- tetragonal Mg3Sc2Ru (P4/mmm, no. 123), Li(Mg) (next to 12 Mg), 1 of 27 replaced: HSE12s density of states within about 0.4 eV of the Fermi level 0.354 states/eV per atom
- cubic MgScNi4 (F-43m, no. 216), neutral Sc(Ni), 24-atom supercell: HSE density of states within about 0.4 eV of the Fermi level 0.404 states/eV per atom
- tetragonal BeTl2SiTe4 (I-42m, no. 121): PET-OMat-S (machine-learned potential) elastic constant C44 10.73 GPa, Poisson's ratio (Hill average) 0.274, longitudinal speed of sound in a polycrystal 2.454 km/s, transverse speed of sound in a polycrystal 1.369 km/s, elastic Debye temperature 145.1 K
- L12 AuCu3 (Pm-3m, no. 221), Rh(Cu), 4.17% Rh substitution: GGA-PBEsol density of states within about 0.4 eV of the Fermi level 0.316 states/eV per atom
- Pt2AuCu9 (P4/mmm), neutral Cu-on-Au antisite, 48-atom cell, from the pure elements: vdW-DF-C09 (remark: doubtful: it includes the strain energy of another functional's geometry) formation energy 0.32 eV
- tetragonal HfNb2Ga2 (P4/mbm, no. 127): GGA-PBEsol lowest optical phonon at the zone centre (negative if imaginary) 89.96 cm⁻¹
- Ca2RhPd3Ge4 (P-4m2): GGA-PBEsol elastic constant C33 166.2 GPa, elastic constant C44 41.96 GPa, Poisson's ratio (Hill average) 0.345
- tetragonal gallium phosphide (GaP) (P42/mnm, no. 136), (001) facet, 5.8 Å thick film: PBEsol+D3 calculated smallest direct gap 0.827 eV [experiment: bulk GaP (F-43m): smallest direct gap = 2.74 eV]
- tetragonal Sr2Ag2In (P4/mbm, no. 127): GGA-PBEsol formation energy -0.31 eV per atom
- hexagonal Ba3Sr3Ca (P63/m, no. 176), (0001) facet, 6.9 Å thick film: GGA-PBEsol work function 2.47 eV
- orthorhombic BaH2TeO2F4 (Pmn21, no. 31), (100) facet, 16.4 Å thick film: PBEsol+D3(BJ) (remark: doubtful: it includes the strain energy of another functional's geometry) surface energy 0.34 J/m²
- YGaI4 (C2/m), sheet, 2 layers: TASK (remark: doubtful: the result may have an error that comes from the set-up or the analysis) mean electron effective mass 0.79 electron masses
- Au5Cu, (100) film, about 10 Å thick, with Zn for the outermost Au: r²SCAN work function 4.17 eV
- tetragonal cadmium diarsenide (CdAs2) (P41212, no. 92), (001) facet, 10.3 Å thick film: r²SCAN+D3(BJ) ionization potential 4.72 eV
- cubic Rb2NbCl6 (Fm-3m, no. 225), (111) facet, 5.7 Å thick film: PET-OMAD-S (machine-learned potential) surface energy 0.07 J/m²
- BiGaO3 (Pcca), Cd substituting for Bi, 1 in 8: r²SCAN+D3(BJ) substitution energy 1.79 eV
- monoclinic Co2Pt6Cu5Ni3 (C2, no. 5): MACE-MPA-0 (machine-learned potential) volume 13.2 Å³ per atom
- orthorhombic PbN3Br (Pnma, no. 62): PET-MAD-S 1.6 (machine-learned potential) (remark: without LO-TO splitting) highest zone-center phonon frequency 2145 cm⁻¹
- monoclinic AgNCO (P21/m, no. 11): r²SCAN+D3(BJ) median energy of the optical transitions 5.594 eV
- triclinic In3AsSb2 (P1, no. 1), neutral Sb(In) (next to 3 As, 2 In and 1 Sb), 36-atom supercell: GGA-PBEsol mean outward shift of the defect site's first shell of neighbours 0.011 Å, largest shift of a host atom 0.158 Å
- tetragonal Ti2Pt2NiCuAl2 (P-4m2, no. 115), Mn(Cu), 1 of 4 replaced: r²SCAN density of states within about 0.4 eV of the Fermi level 0.521 states/eV per atom
- tetragonal Zr3GeO8 (I-42m, no. 121), As(Ge), 1 of 4 replaced: r²SCAN+rVV10 calculated widest gap near the Fermi level 2.712 eV, calculated gap between filled and empty levels 0.435 eV
- hexagonal Nb4AuSiC2 (P-6m2, no. 187), P(C), 1 of 8 replaced: AM05 (remark: doubtful: it includes the strain energy of another functional's geometry) substitution energy 1.02 eV
- Li3SbNi2O6 (C2/m), neutral Li-on-Ni antisite, 36-atom cell: TASK net spin moment of the cell 9 μB, largest spin moment on one atom 1.654 μB